First-principles data

Within HSE06, the sulfur–oxygen-vacancy complex in the vicinity of the Si(001)–HfO2 interface (interface 1 (upper Si(001) against HfO2) + 0.3 Å into a-HfO2) (remark: one site in one model; includes a wider rearrangement of the stack; this method missed its lab check) is found to have a Fermi energy relative to the Si VBM at which charge states +2 and 0 are equally stable of 0.63 eV.
near-interface Pt_Si in the SiO2/Si(001) system (3.6 Å deep in Si, measured from interface 1) was studied in HISS (remark: one site in one model), where its Fermi energy relative to the Si VBM at which charge states +1 and 0 are equally stable equals 0.06 eV and its Fermi energy relative to the Si VBM at which charge states 0 and -1 are equally stable equals 1.02 eV.
Within HISS, V_Si near the interface of Hf0.5Zr0.5O2-capped SiO2 on Si(001) (1.7 Å into the silicon beneath its SiO2-covered top (001) surface (interface 1), position bonded to 4 Si) (remark: one site in one model; one charge is only metastable; includes a wider rearrangement of the stack; the same calculation in HSE06 missed its lab check) is found to have a Fermi energy relative to the Si VBM at which charge states 0 and -1 are equally stable of 1.53 eV.
Within HSE06, interstitial O near the interface of HfO2/SiO2 on Si(110) (1.1 Å into the amorphous SiO2 from interface 1, the upper (110) face of Si against SiO2, bonded to 2 Si at charge 0, bonded to 2 Si at charge -2) (remark: one site in one model; one charge is only metastable; its rebonding leaves an atom further out short of a bond; the defect moves or rebonds away from this site; this method missed its lab check) is found to have a Fermi energy relative to the Si VBM at which charge states 0 and -2 are equally stable of 2.64 eV, a separation of the Si conduction-band bottom from the 0/-2 charge-state transition level, E_CBM − ε of -1.52 eV, an E(0/-2) − E_V, with E_V of amorphous SiO2 of 6.22 eV, a trap depth below the conduction band of amorphous SiO2, 0/-2 transition of 1.25 eV, an E(0/-2) − E_V, with E_V of amorphous HfO2 of 5.50 eV and a trap depth below the conduction band of amorphous HfO2, 0/-2 transition of 0.06 eV.
a normal Si–Si bond carrying an added Cl atom close to the Si(001)/Si4O5N2 interface (1.0 Å deep in Si, measured from interface 1) was studied in HSE06 (remark: one site in one model; a metastable level; the passivant doesn't stay bonded at the defect; the defect moves or rebonds away from this site; its rebonding leaves an atom further out short of a bond; this method missed its lab check), where its Fermi energy relative to the Si VBM at which charge states 0 and -1 are equally stable equals 0.22 eV.
a vacant Si site near the boundary between Si3N4 and a Si(001) substrate (1.2 Å deep in Si, measured from interface 1) was studied in HISS (remark: one site in one model; includes a wider rearrangement of the stack; the carrier is trapped on other atoms nearby; its rebonding leaves an atom further out short of a bond; the same calculation in HSE06 missed its lab check), where its Fermi energy relative to the Si VBM at which charge states 0 and -1 are equally stable equals 0.70 eV.
a Si vacancy with 2 added H atoms near the Si2N2O/Si(001) interface (3.5 Å deep in Si, measured from interface 1) was studied in TASK (remark: one site in one model; one charge is only metastable; an unsure charge correction; a broken-symmetry spin state; the same calculation in HSE06 missed its lab check), where its Fermi energy relative to the Si VBM at which charge states +2 and +1 are equally stable equals -0.09 eV.
O vacancy close to the Si(001)/Al2O3 interface (5.3 Å into amorphous Al2O3 from interface 2, the lower (001) face of Si against Al2O3, site bonded to 3 Al) was studied in r²SCAN (remark: one site in one model; includes a wider rearrangement of the stack; not converged with the cell's size; a lower structure may be missing; the same calculation in HSE06 missed its lab check), where its Fermi energy relative to the Si VBM at which charge states +2 and 0 are equally stable equals 0.57 eV.